| Formula | System | Method | Remark | Result |
|---|---|---|---|---|
| non-crystalline In-Zn oxide of metal composition In:Zn = 1:1 | Zn atom (bonded to 4 O; 2.71 Å from the defect) at interstitial H (charge -1; as a hydroxyl; nearest metals Zn at 2.4 Å, Zn at 2.6 Å, Zn at 2.7 Å, Zn at 2.7 Å and Zn at 2.9 Å) | LAK on r2SCAN geometries | such values missed their lab check; a learned potential made the glass; it may ionize in a larger cell; metals trap two of the electrons, and in HSE06 such forms are almost never as stable as charge +1; includes a lasting rearrangement of the glass | electric quadrupole interaction constant C_Q(⁶⁷Zn) 24.3 MHz |
| electron-induced dipolar dissociation of gaseous SnF2I into I⁻ and SnF2⁺ | - | CCSD(T)//ωB97X-D3(BJ) | not checked against measurements | thermochemical threshold at 0 K 8.66 eV |